DFT (PBE) run on rubidium aluminum hydride (RbAlH₄) in I-4m2 finished: ΔE_f = -0.16 eV per atom
DFT (PBE) run on Cs₆O₂BrI in P4/mmm finished: ΔE_f = -1.27 eV per atom
DFT (PBE) run on W3MoS5Se3 in Cm (remark: doubtful: it includes the strain energy of another functional's geometry) finished: ΔE_f = -0.76 eV per atom
DFT (PBEsol) run on zinc hafnium oxide (ZnHfO₃) in R3c finished: ΔE_f = -2.73 eV per atom
DFT (PBEsol) run on Sn₃Se₄Te₂ in P-3m1 (remark: doubtful: it includes the strain energy of another functional's geometry) finished: ΔE_f = -0.26 eV per atom
DFT (PBE) run on WSSe in P3m1 (remark: doubtful: it includes the strain energy of another functional's geometry) finished: ΔE_f = -0.68 eV per atom
r2SCAN meta-GGA run on aluminum titanium vanadium oxide (AlTi₂VO₈) in I-4 (remark: doubtful: it includes the strain energy of another functional's geometry) finished: ΔE_f = -2.97 eV per atom
TPSS run on scandium cadmium tin carbide (Sc₄CdSnC₂) in P-6m2 (remark: doubtful: it includes the strain energy of another functional's geometry) finished: ΔE_f = -0.64 eV per atom
DFT (PBEsol) run on LiAsSe2 in R-3m finished: ΔE_f = -0.55 eV per atom
DFT-LDA run on ZrO2 in P42/nmc finished: ΔE_f = -3.88 eV per atom; vs experimental value: ZrO2 (phase not stated): formation enthalpy -1101.3 kJ/mol (298 K)
PET-MAD-S 1.6 (machine-learned potential) run on molybdenum tantalum selenide (MoTaSe₄), ultrathin sheet finished: ΔE_f = -0.83 eV per atom
DFT (PBE) run on Y-Fe-Co compound YFe₇Co₃ in R-3c finished: ΔE_f = 0.16 eV per atom
DFT (PBEsol) run on Th-Al compound Th₃Al₂ in P4/mbm finished: ΔE_f = -0.21 eV per atom
DFT (PBE) run on Au-Pd-In-Sn compound Au₃Pd₃In₂Sn in P3m1 finished: ΔE_f = -0.21 eV per atom
DFT (PBE) run on W-Mo-Co compound WMoCo₆ in P-6m2 finished: ΔE_f = -0.08 eV per atom
r2SCAN meta-GGA run on molybdenum platinum silicide (MoPtSi) in F-43m finished: ΔE_f = 0.05 eV per atom